Computed values

Task: estimate the r²SCAN+rVV10//rev-vdW-DF2 result for the transfer of one hydrogen atom from SiH₂I₂* to the surface, leaving SiHI₂*, on Ni/Si-terminated NiSi(111) with Si preadsorbed at an areal density of 2.6 nm⁻² (supercell area of 1.16 nm²) (remark: the same calculation in rev-vdW-DF2 missed its lab check on clean surfaces' barriers; the clean surface's value is doubtful; DFT didn't follow the whole path; it binds differently on the clean surface).
Answer: change in transition-state energy from the clean surface, with both energies relative to the gas 1.47 eV

Q: What does r²SCAN on r²SCAN+rVV10 geometries give for substitutional La on the Hf site with a paired O vacancy at the 180° domain boundary on the (010) plane in polar Pca2₁ HfO₂ (sign change of the tetragonal order parameter at a locally Pbca wall, polar sheets in register, charge +1 defect at (x, y, z) = (0, 0, 0) and (-0.25, -0.25, -0.25) of the nonpolar parent cell, 3-fold O site, one such defect every 53 Å² of wall) (remark: not checked against measurements; the defect changes its form as the wall passes; uncorrected for its images' field, which can attract the wall)?
A: The absolute value of the defect energy difference between the two domains is 1.243 eV.

Task: estimate the r²SCAN+rVV10//rev-vdW-DF2 result for an adlayer of acac on Ni(111) (1.32 nm² cell, acac: acetylacetonate) (remark: not checked against measurements).
Answer: E_f/adsorbate (mean) at 0.8 per nm², gas references CH₄, H₂O and H₂ 4.29 eV and E_f/adsorbate (mean) at 1.5 per nm², gas references CH₄, H₂O and H₂ 4.34 eV

Task: estimate the optB88-vdW//rev-vdW-DF2 result for H atom transfer from adsorbed CH₂NH₂ to the Si-terminated TaSi₂(101̄2) surface, leaving CHNH₂* (remark: not checked against measurements; the surface itself rearranges).
Answer: reaction energy for separately adsorbed reactants and products 0.38 eV

Q: What does ωB97M-V//ωB97X-D3(BJ) give for Sb(CF₃)Cl₂⁺ → Cl⁺ + Sb(CF₃)Cl in the gas phase (remark: not checked against measurements)?
A: The reaction energy for dissociation at 0 K is 6.41 eV.

Task: estimate the DD-r²SCAN result for a vacancy on the Hf sublattice in hafnon (hafnium silicate) (spin state with total moment 1 μB for defect charge +1 and 0 μB for defect charge 0) (remark: such values missed their lab check).
Answer: FWHM at 0 K of the luminescence from electron capture by a centre of charge +1 0.65 eV

Task: estimate the ωB97M-V//ωB97X-D3(BJ) result for the gas-phase dissociation AsMe2(SMe)⁻ → AsMe(SMe)⁻ + CH3 (remark: not checked against measurements; the ion is at best metastable).
Answer: reaction energy for dissociation at 0 K 1.22 eV

Q: What does r²SCAN + transition-state theory with a kT/h prefactor give for a C dangling bond (backed by three Si) near the interface of SiO2 on the polar faces of 4H-SiC (0.8 Å into the 4H-SiC from interface 2, the C face, (000-1), of 4H-SiC against SiO2, total charge 0, reaction: C-F + H2O → C-OH + HF) (remark: one path at one site in one model; an end point may not be fully relaxed; the reactants have a lower arrangement; not checked against measurements)?
A: The common logarithm of the forward rate coefficient in s⁻¹, with zero-point correction, at 125 °C is -34.7 and the common logarithm of the forward rate coefficient in s⁻¹, with zero-point correction, at 400 °C is -15.0.

Q: What does r²SCAN-D4//PBE0-D3(BJ) give for the gas-phase reaction Ge(OMe)4 + H2O → Ge(OH)(OMe)3 + MeOH (remark: not checked against measurements)?
A: The ΔrH(298 K) is 1.1 kJ mol⁻¹.

Task: estimate the r²SCAN + transition-state theory with a kT/h prefactor result for an O dangling bond (backed by one Ge) near the interface of GeO2 on Ge(001) (5.0 Å into the amorphous GeO2 from interface 2, total charge 0, reaction: O-H → bare O + H on a nearby anion) (remark: one path at one site in one model; not checked against measurements).
Answer: common logarithm of the forward rate coefficient in s⁻¹, with zero-point correction, at 125 °C -9.3 and common logarithm of the forward rate coefficient in s⁻¹, with zero-point correction, at 400 °C 0.0

Q: What does optB88-vdW//rev-vdW-DF2 give for CHCCHCHCHC* → CCHCHCHC* + CH* on Ir(111) (remark: not checked against measurements)?
A: The reaction energy for separately adsorbed reactants and products is -0.55 eV.

Task: estimate the r²SCAN-D4/SMD//B3LYP-D4 with no outer waters result for the aqueous conversion of [Cr(C2H7NO)(H2O)5]³⁺ (octahedral, quartet, ligand bound by 1 alcohol O, protonated at amine N) to [Cr(C2H7NO)(H2O)4]³⁺ (octahedral, quartet, ligand bound by 1 alcohol OH and 1 amine N, protonated at coordinated alcohol O) (balanced by liquid water; ligand, in any protonation state: ethanolamine) (remark: not checked against measurements).
Answer: standard Gibbs free energy change at 25 °C 11.3 kJ mol⁻¹

Task: estimate the PBEsol on r²SCAN+rVV10 geometries result for SrTiO₃ in its perovskite form ((110) film clamped to the lattice of LaNiO3, space group Imm2, pseudocubic axes a ≤ b) (remark: this method missed its lab check).
Answer: ion-clamped dielectric constant in the a direction 6.33, high-frequency dielectric constant along b 6.33 and electronic (ion-clamped) permittivity along c 6.32

Task: estimate the r²SCAN+rVV10//rev-vdW-DF2 result for adsorbed CH₃C(CH₃)NCCH on Co/Si-terminated CoSi(100) (remark: the same calculation in rev-vdW-DF2 missed its lab check on binding energies; the slab's lower magnetic state isn't used).
Answer: adsorption Gibbs free energy ΔG_ads(T, p) at T = 200 °C and p = 10 Pa, harmonic approximation -1.29 eV, adsorption Gibbs free energy ΔG_ads(T, p) at T = 300 °C and p = 10 Pa, harmonic approximation -0.98 eV and adsorption Gibbs free energy ΔG_ads(T, p) at T = 400 °C and p = 10 Pa, harmonic approximation -0.66 eV

Task: estimate the r²SCAN+rVV10 on rescaled rev-vdW-DF2 geometries result for the IrAl(110) slab with one Cl atom substituted at the Ir site 4.4 Å below its Al/Ir-terminated surface (remark: the same calculation in rev-vdW-DF2 missed its lab check on pure metals).
Answer: incorporation energy of Cl in place of Ir (Cl supplied by gaseous HCl minus ½ H₂, displaced atom going to crystalline Ir) 5.88 eV

Task: estimate the RPBE on rescaled r²SCAN geometries result for an isolated [111] nanowire with a diameter of 0.44 nm, made of ZrN (zirconium nitride) (space group Fm3̄m) (10 atoms per unit cell, composition Zr₅N₅, T = 300 K, transport along the wire axis) (remark: not checked against measurements).
Answer: ballistic-limit conductance (chemical potential shift Δμ = -0.2 eV) 0.329 G₀, ballistic-limit conductance (chemical potential shift Δμ = -0.1 eV) 0.0449 G₀, ballistic-limit conductance (chemical potential shift Δμ = +0.1 eV) 0.0294 G₀ and ballistic-limit conductance (chemical potential shift Δμ = +0.2 eV) 0.359 G₀